Simulation summary

formula, space group, case, functional, remark, surface energy per unit area [J m-2]
In2AuCoSb2, R-3m, "(11-20) surface, 4.4 Å film", HSE06, doubtful: it includes the strain energy of another functional's geometry, 0.67
(110)-oriented HfFePtAl surface, "F-43m, cubic", film 6.6 angstroms in thickness, mBEEF, doubtful: it includes the strain energy of another functional's geometry, 1.91
(100)-oriented Co2PtSi2 surface, "P4/mbm, tetragonal", film 6.6 angstroms in thickness, HSE06, doubtful: it includes the strain energy of another functional's geometry, 1.13
(100)-oriented CaZnAs surface, "C2/m, monoclinic", film 9.8 angstroms in thickness, GGA-PBEsol, -, 0.97
HfNb2N, P4/nmm, "(101) surface, 9.3 Å film", r2SCAN+SOC, doubtful: it includes the strain energy of another functional's geometry, 2.42
(100)-oriented TiRh2 surface, "Pnma, orthorhombic", film 10.5 angstroms in thickness, GGA-PBEsol, -, 2.75
(010)-oriented Y4N2S2Se surface, "C2/m, monoclinic", film 3.8 angstroms in thickness, GGA-PBEsol, -, 0.92
(0001)-oriented TaRh3 surface, "P63/mmc, hexagonal", film 8.8 angstroms in thickness, r2SCAN+SOC, -, 2.56
(100)-oriented LaCu2P2 surface, "I4/mmm, tetragonal", film 3.9 angstroms in thickness, PET-MAD-S 1.6 (machine-learned potential), -, 1.07
(11-20)-oriented ordered Mg0.4Cd0.6S0.8Te0.2 surface, "R3m, rhombohedral", film 6.3 angstroms in thickness, r2SCAN+rVV10, -, 0.57
Ba4Bi2O, I4mm, "(100) surface, 10.4 Å film", r²SCAN, -, 0.56
(110)-oriented VWGeSi3 surface, "P4mm, tetragonal", film 9.0 angstroms in thickness, MACE-MPA-0 (machine-learned potential), -, 1.65
(100)-oriented Ag3In surface, "I4/mmm, tetragonal", film 8.3 angstroms in thickness, optB88-vdW, doubtful: it includes the strain energy of another functional's geometry, 0.99
MgBe2P2, P-3m1, "(11-20) surface, 12.7 Å film", HSEsol, doubtful: it includes the strain energy of another functional's geometry, 1.02
(10-11)-oriented BaV2F6 surface, "P-31m, trigonal", film 14.3 angstroms in thickness, r²SCAN, not the ground state, 0.56
(100)-oriented VNbO4 surface, "Cmm2, orthorhombic", film 9.9 angstroms in thickness, GGA-PBEsol, -, 0.90